DFT results

Q: What does r2SCAN+D3(BJ) give for Nb4AuC2S (P-6m2, #187)?
A: The ΔH_f is -0.8 eV/atom.